DFT results

r2SCAN+rVV10 run on NbNi2TeSe2 (P21/m) finished: average Ni Bader charge = 0.01 e, average Nb Bader charge = 1.45 e, average Te Bader charge = -0.29 e, average Se Bader charge = -0.59 e
r2SCAN shifted to the HSE06 gap run on hexagonal beryllium aluminum silicate (P6/mcc, hexagonal) finished: E_onset (direct absorption, α = 1/μm) = 8.15 eV, calculated E_onset − E_g = 0.92 eV, E_onset (direct absorption, α = 10/μm) = 9.27 eV, direct optical absorption coefficient α at λ = 589 nm = 0.00 per μm, ideal PCE at 0.5 μm absorber thickness (direct transitions only) = 0.0 %
r2SCAN run on monoclinic ZrSnO4 (C2/c, monoclinic) finished: C11 = 384 GPa, C12 = 102 GPa, C13 = 199 GPa, C22 = 296 GPa, C23 = 125 GPa, C33 = 322 GPa
r2SCAN run on trigonal Ni2RuRh2 (P-3m1, trigonal) finished: ħω_p (intraband, unscreened) = 6.01 eV, lowest principal unscreened plasma frequency = 4.12 eV, lowest plasmon frequency = 9.64 eV, Q_LSP (−ε′/ε″) at 633 nm = 0.97, solar absorptivity of the opaque material = 20 %, T_vis of a 10 nm film = 11 %